DFT (r2SCAN) predicts that the (107) facet of Th2O2S (I4/mmm, #139) has a surface energy of 0.40 J m⁻².
r2SCAN+rVV10 gives the (112) surface of Cs2NbI4F2 (I4/mmm) a surface energy of 0.15 J m⁻².
r2SCAN+rVV10 predicts that the (100) surface of Al2TeSe2 (Cc) (remark: may be polar) has a surface energy of 0.58 J m⁻².
DFT (r2SCAN) predicts that the (3-1-21) surface of Ni3PtGa3Al (R3) (no spin) has a surface energy of 1.64 J m⁻².
DFT (r2SCAN) predicts that the (100) surface of MgAl2O4 spinel (Fd-3m) has a surface energy of 1.41 J m⁻². In experiments on MgAl2O4 (spinel, Fd-3m), the mean surface energy is 1.8 J/m² (surface enthalpy, derived indirectly, oxide melt solution calorimetry).
DFT (r2SCAN) predicts that the (010) facet of brownmillerite-type Sr2MnAlO5 has a surface energy of 1.32 J m⁻².
DFT (r2SCAN) gives the (112) facet of Ba5Ni2Bi (I4/mcm, #140) a surface energy of 0.34 J m⁻².
DFT (r2SCAN) predicts that the (-212) facet of In8Ge6O21(BO3)(PO4) (P1, #1) (remark: may be polar) has a surface energy of 1.00 J m⁻².